Q: What does hybrid DFT (HSE06) give for Sn2C13Si (No. 156) (remark: doubtful: it includes the strain energy of another functional's geometry)?
A: The formation energy is 1.0 eV/atom.